Calculations on a two-dimensional structure of Pb4O2SBr2 (C2/m) (1-layer) with vdW-DF-cx yield an electron affinity of 3.70 eV.
With hybrid DFT (HSE06), we obtain for the (110) surface of GeSi2 (I41/amd) (6.9 Å film, hydrogen-capped) an electron affinity of 3.24 eV.
With DFT (LDA), we obtain for a two-dimensional structure of HfZr3S8 (R-3m) (1-layer) an electron affinity of 5.49 eV.
With HISS, we obtain for the (001) surface of CaSe2O5 (C2/c) (5.4 Å film) an electron affinity of 1.88 eV.